scandium indium fluoride ScInF₄ (space group C2/c, No. 15) by PET-MAD-S 1.6 (machine-learned potential) (remark: without LO-TO splitting) => highest phonon wavenumber at q = 0 (without LO–TO splitting) 564 cm^-1